Task: estimate the PET-OMat-S (machine-learned potential) result for NbTiSi4 in Amm2.
Answer: VRH shear modulus G 88.85 GPa and VRH-averaged elastic modulus E 221.0 GPa